amorphous In-Ga mixed oxide with a molar In-to-Ga ratio of 3:1, O atom (bonded to 3 In and 1 Ga; 3.46 Å from the defect) at interstitial H (charge -1; as H on metal; nearest metals In at 1.9 Å, In at 1.9 Å, In at 2.4 Å, In at 3.1 Å and In at 3.2 Å) | r²SCAN (remark: not checked against measurements; a learned potential made the glass; usually not the lowest form at this charge; without the cell's charged background, about 0.2 eV higher per unit of positive charge; with the core hole its sign may differ) | initial-state O 1s binding-energy shift (relative to its element's mean in the defect-free film): 0.24 eV | initial-state O 1s binding-energy shift (relative to the same atom without the defect): -0.12 eV
amorphous In-Zn mixed oxide with a molar In-to-Zn ratio of 5:1, O atom (bonded to 4 In; 1.80 Å from the defect) at an O vacancy holding one H (charge -1; as H on metal; the missing O was bonded to 3 In; nearest metals In at 1.8 Å, In at 2.1 Å, In at 2.4 Å, In at 3.4 Å and In at 3.6 Å) | r²SCAN (remark: not checked against measurements; a learned potential made the glass; it may ionize in a larger cell; metals trap two of the electrons, and in HSE06 such forms are almost never as stable as charge +1; without the cell's charged background, about 0.2 eV higher per unit of positive charge; with the core hole its sign may differ) | initial-state O 1s binding-energy shift (relative to its element's mean in the defect-free film): 0.02 eV | initial-state O 1s binding-energy shift (relative to the same atom without the defect): -0.11 eV
amorphous In-Zn mixed oxide with a molar In-to-Zn ratio of 1:1, O atom (bonded to 1 In and 3 Zn; 3.08 Å from the defect) at an O vacancy holding one H (charge -1; as H on metal; the missing O was bonded to 1 In and 2 Zn; nearest metals Zn at 1.8 Å, In at 2.4 Å, Zn at 2.4 Å, In at 3.4 Å and Zn at 3.7 Å) | r²SCAN (remark: not checked against measurements; a learned potential made the glass; it may ionize in a larger cell; metals trap two of the electrons, and in HSE06 such forms are almost never as stable as charge +1; without the cell's charged background, about 0.2 eV higher per unit of positive charge; with the core hole its sign may differ) | initial-state O 1s binding-energy shift (relative to its element's mean in the defect-free film): -0.33 eV | initial-state O 1s binding-energy shift (relative to the same atom without the defect): 0.03 eV
amorphous In-Ga-Zn oxide (In:Ga:Zn = 3:1:1), O atom (bonded to 3 In and 1 Zn; 2.57 Å from the defect) at an O vacancy holding one H (charge -1; as H on metal; the missing O was bonded to 2 In and 2 Zn; nearest metals Zn at 1.8 Å, Zn at 1.9 Å, In at 2.1 Å, In at 2.6 Å and Zn at 3.7 Å) | r²SCAN (remark: not checked against measurements; a learned potential made the glass; it may ionize in a larger cell; metals trap two of the electrons, and in HSE06 such forms are almost never as stable as charge +1; without the cell's charged background, about 0.2 eV higher per unit of positive charge; with the core hole its sign may differ) | initial-state O 1s binding-energy shift (relative to its element's mean in the defect-free film): 0.22 eV | initial-state O 1s binding-energy shift (relative to the same atom without the defect): 0.27 eV
amorphous Ga-Zn oxide (Ga:Zn = 1:2), O atom (bonded to 1 Ga and 3 Zn; 2.83 Å from the defect) at interstitial H (charge -1; as H on metal; nearest metals Zn at 1.7 Å, Ga at 1.8 Å, Ga at 2.7 Å, Zn at 2.8 Å and Zn at 3.0 Å) | r²SCAN (remark: not checked against measurements; a learned potential made the glass; usually not the lowest form at this charge; includes a lasting rearrangement of the glass; without the cell's charged background, about 0.2 eV higher per unit of positive charge; with the core hole its sign may differ) | initial-state O 1s binding-energy shift (relative to its element's mean in the defect-free film): 0.31 eV | initial-state O 1s binding-energy shift (relative to the same atom without the defect): -0.27 eV
amorphous In-Ga mixed oxide with a molar In-to-Ga ratio of 1:5, O atom (bonded to 1 In and 2 Ga; 3.69 Å from the defect) at an O vacancy (charge +2; the missing O was bonded to 4 Ga; nearest metals Ga at 2.1 Å, Ga at 2.3 Å, Ga at 2.4 Å, Ga at 2.7 Å and Ga at 3.1 Å) | r²SCAN (remark: not checked against measurements; a learned potential made the glass; includes a lasting rearrangement of the glass; without the cell's charged background, about 0.2 eV higher per unit of positive charge; with the core hole its sign may differ) | initial-state O 1s binding-energy shift (relative to its element's mean in the defect-free film): 0.63 eV | initial-state O 1s binding-energy shift (relative to the same atom without the defect): 0.50 eV
a-In–Ga–Zn–O with cation ratio In:Ga:Zn = 1:1:2, O atom (bonded to 2 In and 1 Ga; 2.42 Å from the defect) at interstitial H (charge -1; as a hydroxyl; nearest metals Zn at 2.4 Å, In at 2.6 Å, In at 2.7 Å, Ga at 2.9 Å and Zn at 2.9 Å) | r²SCAN (remark: not checked against measurements; a learned potential made the glass; it may ionize in a larger cell; metals trap two of the electrons, and in HSE06 such forms are almost never as stable as charge +1; includes a lasting rearrangement of the glass; without the cell's charged background, about 0.2 eV higher per unit of positive charge; with the core hole its sign may differ) | initial-state O 1s binding-energy shift (relative to its element's mean in the defect-free film): -0.10 eV | initial-state O 1s binding-energy shift (relative to the same atom without the defect): 0.11 eV
amorphous Ga-Zn mixed oxide with a molar Ga-to-Zn ratio of 5:1, O atom (bonded to 1 Ga and 2 Zn; 3.92 Å from the defect) at interstitial H (charge +1; as a hydroxyl; nearest metals Ga at 2.3 Å, Zn at 2.3 Å, Ga at 2.6 Å, Ga at 2.7 Å and Ga at 2.8 Å) | r²SCAN (remark: not checked against measurements; a learned potential made the glass; includes a lasting rearrangement of the glass; without the cell's charged background, about 0.2 eV higher per unit of positive charge; with the core hole its sign may differ) | initial-state O 1s binding-energy shift (relative to its element's mean in the defect-free film): -0.39 eV | initial-state O 1s binding-energy shift (relative to the same atom without the defect): 0.22 eV
amorphous Ga-Zn mixed oxide with a molar Ga-to-Zn ratio of 2:1, O atom (bonded to 2 Ga and 1 Zn; 3.64 Å from the defect) at interstitial H (charge +1; as a hydroxyl; nearest metals Ga at 2.5 Å, Zn at 2.6 Å, Ga at 3.2 Å, Zn at 3.3 Å and Ga at 3.3 Å) | r²SCAN (remark: not checked against measurements; a learned potential made the glass; includes a lasting rearrangement of the glass; without the cell's charged background, about 0.2 eV higher per unit of positive charge; with the core hole its sign may differ) | initial-state O 1s binding-energy shift (relative to its element's mean in the defect-free film): 0.06 eV | initial-state O 1s binding-energy shift (relative to the same atom without the defect): 0.18 eV
amorphous In-Ga mixed oxide with a molar In-to-Ga ratio of 1:1, O atom (neighbours Ga at 1.90 Å (which has 4 O), Ga at 1.93 Å (4 O), Ga at 1.98 Å (5 O); 2.38 Å from the defect) at an O vacancy (charge 0; the missing O was bonded to 3 Ga; nearest metals Ga at 1.5 Å, Ga at 1.6 Å, Ga at 2.4 Å, In at 3.4 Å and Ga at 3.4 Å) | r²SCAN (remark: not checked against measurements; a learned potential made the glass; with the core hole its sign may differ) | initial-state O 1s binding-energy shift (relative to its element's mean in the defect-free film): 0.71 eV | initial-state O 1s binding-energy shift (relative to the same atom without the defect): 0.37 eV
amorphous In-Ga-Zn oxide (In:Ga:Zn = 2:3:1), O atom (of a hydroxyl; neighbours Ga at 1.88 Å (which has 4 O), In at 2.15 Å (6 O); H at 0.988 Å; 0.99 Å from the defect) at interstitial H (charge +1; as a hydroxyl; nearest metals Ga at 2.4 Å, In at 2.5 Å, Ga at 2.5 Å, Ga at 2.8 Å and Ga at 3.0 Å) | r²SCAN (remark: not checked against measurements; a learned potential made the glass; includes a lasting rearrangement of the glass; without the cell's charged background, about 0.2 eV higher per unit of positive charge; with the core hole its sign may differ) | initial-state O 1s binding-energy shift (relative to its element's mean in the defect-free film): 1.00 eV | initial-state O 1s binding-energy shift (relative to the same atom without the defect): 1.14 eV
amorphous In-Ga-Zn oxide (In:Ga:Zn = 1:4:1), O atom (bonded to 3 Ga; 2.76 Å from the defect) at an O vacancy holding one H (charge -1; as H on metal; the missing O was bonded to 1 In, 1 Ga and 1 Zn; nearest metals Ga at 1.7 Å, In at 2.0 Å, Zn at 2.2 Å, Ga at 3.2 Å and Ga at 3.7 Å) | r²SCAN (remark: not checked against measurements; a learned potential made the glass; metals trap two of the electrons, and in HSE06 such forms are almost never as stable as charge +1; without the cell's charged background, about 0.2 eV higher per unit of positive charge; with the core hole its sign may differ) | initial-state O 1s binding-energy shift (relative to its element's mean in the defect-free film): 0.18 eV | initial-state O 1s binding-energy shift (relative to the same atom without the defect): 0.18 eV
a-In–Ga–Zn–O with cation ratio In:Ga:Zn = 5:1:3, O atom (bonded to 1 In, 1 Ga and 2 Zn; 2.71 Å from the defect) at an O vacancy holding two H (charge 0; as two H on metals; the missing O was bonded to 2 In, 1 Ga and 1 Zn; nearest metals Zn at 2.1 Å, Ga at 2.1 Å, In at 2.2 Å, In at 2.3 Å and In at 3.4 Å) | r²SCAN (remark: not checked against measurements; a learned potential made the glass; with the core hole its sign may differ) | initial-state O 1s binding-energy shift (relative to its element's mean in the defect-free film): 0.00 eV | initial-state O 1s binding-energy shift (relative to the same atom without the defect): 0.06 eV
a-InGaZnO<sub>4</sub> (cooling rate 270 K/ps), O atom (bonded to 2 Ga and 1 Zn; 3.80 Å from the defect) at interstitial H (charge +1; as a hydroxyl; nearest metals Zn at 2.3 Å, Zn at 2.5 Å, Ga at 2.7 Å, Ga at 3.0 Å and In at 3.0 Å) | r²SCAN (remark: not checked against measurements; a learned potential made the glass; without the cell's charged background, about 0.2 eV higher per unit of positive charge; with the core hole its sign may differ) | initial-state O 1s binding-energy shift (relative to its element's mean in the defect-free film): 0.39 eV | initial-state O 1s binding-energy shift (relative to the same atom without the defect): -0.06 eV
am-In<sub>2</sub>O<sub>3</sub>, O atom (bonded to 4 In; 3.93 Å from the defect) at interstitial H (charge -1; as a hydroxyl; nearest metals In at 2.5 Å, In at 2.6 Å, In at 2.7 Å, In at 2.8 Å and In at 2.9 Å) | r²SCAN (remark: not checked against measurements; a learned potential made the glass; it may ionize in a larger cell; metals trap two of the electrons, and in HSE06 such forms are almost never as stable as charge +1; includes a lasting rearrangement of the glass; without the cell's charged background, about 0.2 eV higher per unit of positive charge; with the core hole its sign may differ) | initial-state O 1s binding-energy shift (relative to its element's mean in the defect-free film): 0.13 eV | initial-state O 1s binding-energy shift (relative to the same atom without the defect): 0.19 eV
amorphous In-Zn mixed oxide with a molar In-to-Zn ratio of 1:3, O atom (bonded to 2 In and 2 Zn; 3.88 Å from the defect) at an O vacancy holding one H (charge -1; as H on metal; the missing O was bonded to 1 In and 3 Zn; nearest metals In at 1.7 Å, Zn at 1.9 Å, Zn at 2.0 Å, Zn at 2.2 Å and Zn at 3.1 Å) | r²SCAN (remark: not checked against measurements; a learned potential made the glass; it may ionize in a larger cell; metals trap two of the electrons, and in HSE06 such forms are almost never as stable as charge +1; without the cell's charged background, about 0.2 eV higher per unit of positive charge; with the core hole its sign may differ) | initial-state O 1s binding-energy shift (relative to its element's mean in the defect-free film): -0.17 eV | initial-state O 1s binding-energy shift (relative to the same atom without the defect): -0.14 eV